We ran r2SCAN with HSE06 band edges on a Pd3Hf gate electrode on ZrO2 (remark: a learned potential made the glass; doubtful) and found that its φBp is 3.63 eV.
We ran r2SCAN with HSE06 band edges on a ZnSi gate electrode on Al2O3 (remark: a learned potential made the glass; doubtful) and found that its φBp is 4.34 eV.
When Hf2Ta2O9/GaN is calculated with r2SCAN with hybrid band edges (remark: a learned potential made the glass), the valence-band edge of GaN above that of Hf2Ta2O9 is 1.34 eV.
We ran r2SCAN with hybrid band edges on amorphous TiO2 on 4H-SiC (remark: a learned potential made the glass) and found that its valence-band edge of 4H-SiC above that of TiO2 is 1.80 eV.
When AlSr on amorphous HfSiO4 is calculated with r2SCAN with HSE06 band edges (remark: a learned potential made the glass; doubtful), the φBp is 5.10 eV.
When B0.8Al0.2O1.5/GaN is calculated with r2SCAN with hybrid band edges (remark: a learned potential made the glass), the valence-band edge of GaN above that of B0.8Al0.2O1.5 is 1.71 eV.